OFR2 run on Zn6TeS5 in P31m (remark: doubtful: it includes the strain energy of another functional's geometry) finished: ΔH_mix relative to ZnTe (P63mc) and ZnS (P63mc) = 23.89 meV atom⁻¹
OFR2 run on trigonal Zn6Te5S in P31m, #157 (remark: doubtful: it includes the strain energy of another functional's geometry) finished: ΔH_mix relative to ZnTe (P63mc) and ZnS (P63mc) = 20.14 meV atom⁻¹
HSE06 run on orthorhombic Zn3TeS2 in Cmc21, #36 finished: ΔH_mix relative to ZnTe (P63mc) and ZnS (P63mc) = 31.66 meV atom⁻¹